Simulation summary

RPBE on r2SCAN geometries gives the midpoint of the slip by 1/6[11-2] on (111) in a random fcc Ag0.75Au0.25 alloy (without segregation) (remark: not checked against measurements) a generalized stacking-fault energy γ_GSF of 84.6 mJ/m².